Simulation summary

According to r2SCAN+D3(BJ), ordered AlP0.2As0.8 in R-3m, No. 166 (+2.4% uniaxial strain along [0001]) has a density of states within about 0.2 eV of the Fermi level of 0.309 states/eV per atom.
According to evGW@r2SCAN, calcium lead hafnium oxide (CaPb2Hf3O9) in Cmmm, No. 65 (at 1.5 GPa) has a computed smallest direct gap of 4.238 eV.